Ga3FrCl8 (space group No. 12) | r2SCAN+rVV10 | formation enthalpy -1.49 eV per atom